First-principles data

Crystal	System	Theory	Remark	Enthalpy minus the summed enthalpies of the isolated reactants, all at 298 K [kJ/mol]
product complex of the gas-phase ligand exchange BBr3 + Al(N(CH3)2)3 → BBr2N(CH3)2 + Al(N(CH3)2)2Br	singlet spin state	r²SCAN-D4//ωB97X-D3(BJ)	not checked against measurements	-293.5
reactant complex of the gas-phase abstraction Ru(chd)(CO)3 + F → Ru(cyclo[CH2CHCHCHCHCH])(CO)3 + HF	doublet; chd: 1,3-cyclohexadiene	ωB97M-V//ωB97X-D3(BJ)	not checked against measurements	-222.4
product complex of the gas-phase silylation Mo(CH2CHCH2)Cp(CO)2 + Si2Cl6 → Mo(SiCl3)Cp(CO)2 + SiCl3CH2CHCH2	singlet spin state	r²SCAN-D4//ωB97X-D3(BJ)	not checked against measurements	-88.3
precursor complex for the gas-phase Nb(CH3)3Cl2 + SiCl2 → Nb(SiCl2CH3)(CH3)2Cl2 insertion	singlet spin state	r²SCAN-D4//ωB97X-D3(BJ)	not checked against measurements	-17.1
the reactant complex of the gas-phase reaction Al(CH3)3 + HOSiH2OSiH2OH → Al(OSiH2OSiH2OH)(CH3)2 + CH4	singlet; path: direct proton transfer from the second OH; second reactant: a molecular model of a pair of neighbouring silanols; surface modeled: silica	PW6B95-D3(BJ)//ωB97X-D3(BJ)	not checked against measurements	-77.4